First-principles data

At the DD-PBE0 on HSE06 geometries level, a pair made of hafnium-site tin and hafnium-site silicon in monoclinic HfO₂ (charge -1, spin 1/2, about C1 symmetry, nucleus: Hf with 7 O at 2.05 to 2.26 Å, 4.02 Å from the atom with the most spin) (remark: this charge is never the stable one) shows a spin density integrated over the atom's Voronoi cell of 0.007 electrons.
At the r2SCAN on HSE06 geometries level, a pair made of silicon-site vanadium and silicon-site germanium in 4H-SiC (4H polytype, charge 0, spin 1/2, on the hexagonal site of Si and the quasi-cubic site of Si, about Cs symmetry, nucleus: V with 4 C at 1.95 to 1.98 Å, part of the defect and with the most spin) shows a spin density integrated over the atom's Voronoi cell of 0.973 electrons.